DFT results

Calculations on Ca3Ta2O8 [R-3m] with HSE06 yield a crystallographic density Dx of 5.338 g/cm³, an average nearest-neighbor distance of 1.943 Å, an a of 5.941 Å, a c of 18.62 Å and an average distance from the Ca site to its first coordination shell of 2.365 Å. With HSE06, we obtain for ordered Mg0.75Zn0.25GeAs2 [P1, triclinic] a crystallographic density Dx of 4.391 g/cm³, an average nearest-neighbor distance of 2.462 Å, an a of 6.701 Å, a cell length b of 7.005 Å, a c of 8.283 Å and an average nearest-neighbor distance around Zn (CN = 4) of 2.509 Å. Calculations on Cr3Nb [Immm, orthorhombic] with r2SCAN yield a crystallographic density Dx of 7.917 g/cm³, an average nearest-neighbor distance of 2.527 Å, an a of 2.966 Å, a cell length b of 4.216 Å, a c of 8.349 Å and a mean Nb-site bond distance (CN = 8) of 2.594 Å. With r2SCAN, we obtain for Zr3Zn2O8 [C2/m, monoclinic] a crystallographic density Dx of 5.320 g/cm³, an average nearest-neighbor distance of 2.040 Å, an a of 9.747 Å, a cell length b of 6.275 Å, a c of 5.506 Å and a β angle of the conventional unit cell of 99.25 deg. Calculations on BaPdInAl [R3m] with PBEsol yield a crystallographic density Dx of 6.091 g/cm³, an average nearest-neighbor distance of 2.861 Å, an a of 4.441 Å, a c of 18.46 Å and a mean In-site bond distance (CN = 6) of 2.816 Å. With HSE06, we obtain for Ba2MnTeO6 [Fm-3m] (+1.5% biaxial strain in the (001) plane) (remark: not the ground state) a crystallographic density Dx of 6.512 g/cm³, an average nearest-neighbor distance of 2.148 Å, a smallest first-neighbour distance of manganese of 2.126 Å, a longest center-to-vertex distance in the Mn coordination polyhedron of 2.235 Å and a lattice strain Δd/d0 of the (001) planes of -1.380 %. In the lab, Nb3Os (Pm-3n) shows a density of 11.59 g/cm³ and a = 5.136 Å (Cr3Si type (A15)). With PBEsol, we obtain for A15 Nb3Os [Pm-3n] a crystallographic density Dx of 11.69 g/cm³, an average nearest-neighbor distance of 2.629 Å, an a of 5.107 Å and a mean Os-site bond distance (CN = 12) of 2.855 Å. With rVV10, we obtain for TiZr2S3Se3 [P3m1, trigonal] a crystallographic density Dx of 4.439 g/cm³, an average nearest-neighbor distance of 2.587 Å, an a of 3.689 Å, a c of 17.88 Å and a mean Zr-site bond distance (CN = 6) of 2.642 Å. Calculations on CaHfZrIr2 [I-4m2] with r2SCAN yield a crystallographic density Dx of 10.40 g/cm³, an average nearest-neighbor distance of 2.786 Å, an average nearest-neighbor distance around Hf (CN = 4) of 2.683 Å and an average nearest-neighbor distance around Zr (CN = 4) of 2.683 Å. Calculations on AlNb [P2_13, cubic] with r2SCAN yield a crystallographic density Dx of 5.754 g/cm³, an average nearest-neighbor distance of 2.717 Å, an a of 5.173 Å and a mean Al-site bond distance (CN = 13) of 2.967 Å. With r2SCAN, we obtain for Rb2SeO2F4 [I4/mmm, tetragonal] a crystallographic density Dx of 3.790 g/cm³, an average nearest-neighbor distance of 2.045 Å, an a of 5.947 Å, a c of 8.869 Å and a mean Se-site bond distance (CN = 6) of 1.784 Å. With r2SCAN, we obtain for GaCu3Ca2 [Cm, monoclinic] a crystallographic density Dx of 5.002 g/cm³, an average nearest-neighbor distance of 2.673 Å, an a of 9.987 Å, a cell length b of 4.385 Å, a c of 7.121 Å and a β angle of the conventional unit cell of 133.5 deg.